DFT results

When V3TaO8 in Cmmm (-0.8% biaxial strain in the (100) plane) is calculated with PBEsol, the calculated bandgap is 0.00 eV.
We ran HSE03 on Mg3SeTe2 in P-6m2 and found that its calculated bandgap is 0.91 eV.
We ran GW (G0W0 from LDA) on cubic PbTiO3 in Pm-3m and found that its calculated bandgap is 2.81 eV.
We ran PBE0 on rhombohedral BaTiO3 in R3m (-3% biaxial strain in the (0001) plane) and found that its calculated bandgap is 4.17 eV. In the lab, unstrained BaTiO3 (perovskite, P4mm) shows a band gap of 3.3 eV (approximate).
When Nb2LiKO6 in R3 is calculated with PBEsol, the calculated bandgap is 2.60 eV.
When TiZrHfSiO8 in I-4m2 (+2% biaxial strain in the (110) plane, other dimensions held) is calculated with HSE03, the calculated bandgap is 4.88 eV.
We ran PBEsol on Si3Ge7C2 in Cm and found that its calculated bandgap is 0.00 eV.
We ran HSE06@PBE on Ga2AlInS6 in Cm (-1.5% uniaxial strain along [010]) and found that its calculated bandgap is 2.51 eV.
When L1₁-ordered CuPt (-2% uniaxial strain along [0001]) is calculated with LDA, the calculated bandgap is 0.00 eV.
We ran PBEsol on Mg4In2SbAs in P4/mmm and found that its calculated bandgap is 0.00 eV.
We ran SCAN on Cd5Hg3Te8 in Cm (remark: doubtful: the gap is so narrow that the bands may be crossed or inverted) and found that its calculated bandgap is 0.07 eV.
We ran LAK on NiCo2PtSi8 in R3m and found that its calculated bandgap is 0.00 eV.
When SiGe in R-3m is calculated with r²SCAN, the calculated bandgap is 0.64 eV. In the lab, Si0.5Ge0.5 (alloy, amorphous) shows an optical gap of 1.43 eV (film, hydrogenated a-Si,Ge:H, about 50 at.% Ge, magnetron sputtered, Tauc plot).
We ran HSE06 on B2NP in P-6m2 (at 4 GPa) and found that its calculated bandgap is 0.72 eV.
We ran PBEsol on Fe2Li2PAs in P4mm (+3% biaxial strain in the (110) plane, other dimensions held) and found that its calculated bandgap is 0.00 eV.
We ran rSCAN on Ta in Fm-3m and found that its calculated bandgap is 0.00 eV. In experiments on Ta (phase not stated), the band gap is 0 eV (a metal, no gap).
We ran PBE on LiBS2 in R3m (at 8 GPa) and found that its calculated bandgap is 0.75 eV.
When AlGa2As3 in Imm2 (-0.8% biaxial strain in the (001) plane) is calculated with GLLB-SC, the calculated bandgap is 1.67 eV.
When Pt3HfS8 in C2/m (on the lattice of HfPt3Se8) is calculated with PBEsol, the calculated bandgap is 0.78 eV.
When Na2Si2O5 in P4/mmm (-1% biaxial strain in the (100) plane) is calculated with LDA, the calculated bandgap is 1.43 eV.
We ran PBE on ZnMgHg2S4 in P3m1 (P3m1 order with 10% unlike pairs) and found that its calculated bandgap is 0.22 eV.
When Ga5In3N8 in P3m1 is calculated with PBE, the calculated bandgap is 0.21 eV.
When Sc2GaN3 in P-3m1 (on the lattice of Sc2AlN3) is calculated with GW (G0W0 from PBE), the calculated bandgap is 1.79 eV.
When InAl2As3 in P3m1 is calculated with LDA, the calculated bandgap is 0.84 eV.